Calculated properties

DFT (r2SCAN) gives orthorhombic osmium ditelluride (OsTe₂) (Pnnm) an average electron effective mass of 0.43 m_0.

DFT (r2SCAN) predicts that C14 Laves phase Mg₂Dy has an unscreened Drude plasma energy of 3.28 eV, an unscreened plasma energy (minimum over polarisation directions) of 3.09 eV, a position of the lowest plasmon resonance of 11.47 eV, a plasmonic FOM (−Re ε/Im ε) at 633 nm of 0.38, a solar absorptance of an opaque sample of 34 % and a light transmittance τv of a 10 nm layer of 36 %.